{"compound": "K2CaSn2S4", "space_group": "C2/m", "system": "+1.2% biaxial strain in the (100) plane", "method": "GGA-PBEsol", "mean atomic volume [A^3/atom]": 30.3}
{"compound": "Ba2Ca2InGa3Al4", "space_group": "I4mm", "method": "r²SCAN", "mean atomic volume [A^3/atom]": 26.3}
{"compound": "AgHg2InSe4", "space_group": "#121", "method": "SevenNet-l3i5 (machine-learned potential)", "mean atomic volume [A^3/atom]": 30.0}
{"compound": "half-Heusler HfPtGe", "space_group": "F-43m", "method": "PET-OMat-S (machine-learned potential)", "mean atomic volume [A^3/atom]": 19.6}
{"compound": "ZrAu2Al", "space_group": "#225", "method": "r²SCAN", "mean atomic volume [A^3/atom]": 18.1}
{"compound": "SrAlZn2Si2", "space_group": "#164", "method": "HSE", "mean atomic volume [A^3/atom]": 19.5}
{"compound": "Ti4C3N", "space_group": "Pm-3m", "method": "HSE", "mean atomic volume [A^3/atom]": 9.8}
{"compound": "Ti2TaVC2", "space_group": "#8", "method": "GGA-PBEsol", "mean atomic volume [A^3/atom]": 12.5}